DFT results

We ran PBE0-D3(BJ)//ωB97X-D3(BJ) on gaseous Hthd (name: 2,2,6,6-tetramethyl-3,5-heptanedione (enol)) (remark: not checked against measurements; more diffuse functions might bind the anion more; the ion is at best metastable) and found that its vertical detachment energy (VDE) of the anion is 0.28 eV.
We ran r2SCAN-D4//ωB97X-D3(BJ) on gaseous WCp(NO) (name: (cyclopentadienyl)(nitrosyl)tungsten) (remark: not checked against measurements) and found that its vertical detachment energy (VDE) of the anion is 1.54 eV.
We ran B2GP-PLYP-D3(BJ)//ωB97X-D3(BJ) on gaseous AlCl2(Me-amd) (name: dichloro(N,N'-dimethylacetamidinato)aluminium) (remark: not checked against measurements; the ion is at best metastable) and found that its vertical detachment energy (VDE) of the anion is 1.08 eV.
When gaseous TeS2 (name: tellurium disulfide) is calculated with ωB97M-V//ωB97X-D3(BJ) (remark: not checked against measurements; spin-contaminated), the vertical detachment energy (VDE) of the anion is 2.82 eV.
When gaseous ReI5 (name: rhenium pentaiodide) is calculated with PBE0-D3(BJ)//ωB97X-D3(BJ) (remark: not checked against measurements; includes a large, rough spin-orbit shift; probably a little low, as the bonds to iodine come out too short), the vertical detachment energy (VDE) of the anion is 3.91 eV.
When gaseous Fe(CO)2(NO) (name: dicarbonyl(nitrosyl)iron) is calculated with r2SCAN-D4//ωB97X-D3(BJ) (remark: not checked against measurements; a ground state's spin is unsure; not a one-electron transition, so may not be a spectrum's first strong band), the vertical detachment energy (VDE) of the anion is 2.15 eV.
We ran PBE0-D3(BJ)//ωB97X-D3(BJ) on gaseous PtI3 (name: platinum triiodide) (remark: not checked against measurements; includes a large, rough spin-orbit shift; probably a little low, as the bonds to iodine come out too short) and found that its vertical detachment energy (VDE) of the anion is 3.72 eV.
We ran B2GP-PLYP-D3(BJ)//ωB97X-D3(BJ) on gaseous CoCp(CO) (name: carbonyl(cyclopentadienyl)cobalt) (remark: not checked against measurements; spin-contaminated) and found that its vertical detachment energy (VDE) of the anion is 0.88 eV.
When gaseous SiF2Cl2 (name: dichlorodifluorosilane) is calculated with r2SCAN-D4//ωB97X-D3(BJ) (remark: not checked against measurements), the vertical detachment energy (VDE) of the anion is 2.86 eV.
When gaseous FeH(CO)3 (name: tricarbonylhydridoiron) is calculated with ωB97M-V//ωB97X-D3(BJ) (remark: not checked against measurements; a ground state's spin is unsure), the vertical detachment energy (VDE) of the anion is 2.68 eV.
We ran CCSD(T)//ωB97X-D3(BJ) on gaseous Ni(O)H (name: hydridooxonickel) (remark: not checked against measurements) and found that its vertical detachment energy (VDE) of the anion is 2.99 eV.
When gaseous TaCl2I (name: dichloroiodotantalum) is calculated with B2GP-PLYP-D3(BJ)//ωB97X-D3(BJ) (remark: not checked against measurements; probably a little low, as the bonds to iodine come out too short), the vertical detachment energy (VDE) of the anion is 1.77 eV.
When gaseous SiF3(NH2) (name: aminotrifluorosilane) is calculated with r2SCAN-D4//ωB97X-D3(BJ) (remark: not checked against measurements; the ion is at best metastable), the vertical detachment energy (VDE) of the anion is 1.74 eV.
When gaseous CF2 (name: difluorocarbene) is calculated with r2SCAN-D4//ωB97X-D3(BJ) (remark: not checked against measurements), the vertical detachment energy (VDE) of the anion is 0.93 eV.
We ran ωB97M-V//ωB97X-D3(BJ) on gaseous Ir(C5Me5)(C2H4)2 (name: bis(ethylene)(pentamethylcyclopentadienyl)iridium) (remark: not checked against measurements; more diffuse functions might bind the anion more; the ion is at best metastable) and found that its vertical detachment energy (VDE) of the anion is 0.12 eV.
We ran CCSD(T)//ωB97X-D3(BJ) on gaseous Co(allyl)(CO) (name: (allyl)(carbonyl)cobalt) (remark: not checked against measurements; spin-contaminated; not a one-electron transition, so may not be a spectrum's first strong band) and found that its vertical detachment energy (VDE) of the anion is 1.69 eV.